Computed values

Sn2CuAuNi4 (Amm2) | GGA-PBEsol | lowest Γ-point phonon frequency excluding acoustic modes (imaginary reported as negative): 55.51 cm-1 | EPC constant λ: 0.271 | electron mean free path at room temperature: 7.928 nm
PbTi (Cmcm) | r²SCAN (remark: without LO-TO splitting) | ω_max(Γ): 249 cm-1
Al3PdSc3Si2 (P-62m) | GGA-PBEsol | calculated VBM–CBM gap: 0.0 eV
RuN2 (Pnnm), at 9 GPa | GGA-PBEsol | lowest Γ-point phonon frequency excluding acoustic modes (imaginary reported as negative): 201.8 cm-1
TiHf2Se6 (R-3), ε_biax = +3% in the (0001) plane, all other strains zero | rVV10 (remark: without LO-TO splitting) | ω_max(Γ): 208 cm-1
Rb2TeS2 (Cmc21) | TASK | calculated VBM–CBM gap: 1.9 eV
NiAlLa2O6 (C2/m) | SevenNet-0 (machine-learned potential) | atomic volume: 11 Å³/atom
Cs2SCl6 (Fm-3m) | GGA-PBEsol | electron effective mass m*: 0.63 m0
TiVC (Pmn21) | r²SCAN | electron-phonon resistivity at 300 K: 33 micro-ohm cm
Al2Ta3Ti3C4 (P-3m1) | PET-MAD-S 1.6 (machine-learned potential) | polycrystalline shear modulus in the Voigt-Reuss-Hill approximation: 117.0 GPa | polycrystalline Young's modulus (Hill): 284.6 GPa | c11: 305.8 GPa | c12: 83.04 GPa | c13: 109.4 GPa | c33: 292.4 GPa
HgPb3Se2Te2 (P3m1) | PET-OMat-S (machine-learned potential) | formation energy per atom: -0.3 eV/atom
GaAlSe5 (I-4) | GGA-PBEsol | atomic volume: 24 Å³/atom
HgCa2NAs (P4/mmm) | rVV10 | electronic density of states near the Fermi level (within about 0.2 eV): 0.295 states/eV per atom
AuLiTe (F-43m) | optB88-vdW | bulk elastic modulus: 50 GPa
HgBa2O2Cl2 (C2/m) | LDA (remark: doubtful: it includes the strain energy of another functional's geometry) | formation energy per atom: -2.3 eV/atom
Mg4RhAg (P4/mmm), at 3 GPa | LAK | atomic volume: 18 Å³/atom